According to DFT-HSE06, Mg$_2$Rh$_3$O$_8$ (space group #12) has a highest Rh on-site moment magnitude within atom-centered spheres of 0.53 Bohr magnetons and a highest O on-site moment magnitude within atom-centered spheres of 0.40 Bohr magnetons.

At the DFT-r2SCAN level, AgCrO$_3$F (space group #12) shows a number of 2p electrons per fluorine atom in filled states of 5.5 and an occupied F 2p band center relative to the valence band maximum of -4.77 eV.

According to DFT-r2SCAN, TiW$_4$B$_6$ (space group #65) has a density of states at the Fermi energy of 0.33 per eV per atom.

According to r2SCAN+U, Ag$_2$Cu$_2$F$_5$ (space group #74) has a net magnetic moment μ of 0.00 μB/atom.

According to r2SCAN shifted to the HSE06 gap, MgSeO$_3$·2H$_2$O (space group #14) has an index of refraction at 589 nm for light polarized 17° from the c-axis of 1.64, a n (E ∥ b, λ = 589 nm) of 1.69 and a principal refractive index at 589 nm (19° from a) of 1.71.

At the DFT-r2SCAN level, Gd$_2$ThP$_3$ (space group #71) shows a number of 5d electrons per gadolinium atom in filled states of 2.0, a number of 4f electrons per gadolinium atom in filled states of 7.1, an occupied Gd 4f band centre relative to E$_F$ of -5.50 eV, a number of 6d electrons per thorium atom in filled states of 2.6, a number of 5f electrons per thorium atom in filled states of 0.5 and an occupied Th 5f band centre relative to E$_F$ of -2.24 eV.

At the r2SCAN+rVV10 level, K2ZnSnSe4 (space group I-42m) shows an average net Bader charge per K atom of 0.81 e, an average net Bader charge per Zn atom of 0.81 e, an average net Bader charge per Sn atom of 1.27 e and an average net Bader charge per Se atom of -0.92 e.

At the DFT-r2SCAN level, LaPO (space group Cmcm) shows a stiffness coefficient c$_{11}$ of 157 GPa, a stiffness coefficient c$_{12}$ of 60.0 GPa, a stiffness coefficient c$_{13}$ of 55.8 GPa, a stiffness coefficient c$_{22}$ of 111 GPa, a stiffness coefficient c$_{23}$ of 41.2 GPa and a stiffness coefficient c$_{33}$ of 150 GPa.

At the DFT-r2SCAN level, Mn$_2$Ni$_3$Ga (space group #164) shows a Mn–Ni nearest-neighbor distance of 2.49 Å and a Ni–Ga nearest-neighbor distance of 2.52 Å.

At the r2SCAN+rVV10 level, AmOAt (space group #129) shows a N(E$_F$) including spin-orbit coupling of 0.81 per eV per atom.

According to DFT-r2SCAN, Hf3PN6 (space group Cmc21) has a formation enthalpy of -1.42 eV/atom.

According to DFT-r2SCAN, Hf$_3$Zr$_3$CoGa$_2$ (space group #189) has a site-averaged Co spin moment (incl. induced contributions) of 0.99 Bohr magnetons.

According to DFT-r2SCAN, Y$_3$Rh$_2$IrZn$_3$ (space group #189) has a plasma energy ħω_p of 3.63 eV, a √⟨v_F²⟩ of 4.41 ×10⁵ m/s, a λ × ρ$_0$ of 18.6 ×10⁻¹⁶ Ω m², a minimum unscreened plasma frequency of 3.62 eV, a highest plasma frequency ω$_p$ in any direction of 3.64 eV and a best-axis ρλ of 17.0 ×10⁻¹⁶ Ω m².

According to r2SCAN+rVV10, UCr2Rb2Te6 (space group C2/m, No. 12) has an effective electron mass in the a direction of 0.70 mₑ, an electron effective mass along b of 0.95 mₑ and an effective mass of electrons along the ab-plane normal of 14 mₑ.

According to r2SCAN+rVV10, Pb$_2$Bi$_2$Se$_2$S$_3$ (space group #164) has an EFG tensor eigenvalue V$_{zz}$ for Pb of -0.72 ×10²¹ V/m², an asymmetry parameter η of the Pb EFG tensor of 0.00, an EFG tensor eigenvalue V$_{zz}$ for Bi of 0.019 ×10²¹ V/m², an asymmetry parameter η of the Bi EFG tensor of 0.00, an unsigned quadrupole coupling constant (QCC) of Bi of 0.190 MHz and a maximum bismuth nuclear quadrupole resonance (NQR) frequency of 0.032 MHz.

At the DFT-HSE06 level, MgSnAsP (space group #24) shows a calculated smallest direct band-gap energy E$_g$,dir of 1.72 eV, a calculated energy gap including spin-orbit interaction of 1.66 eV and a calculated min. direct gap (incl. SOC) of 1.66 eV.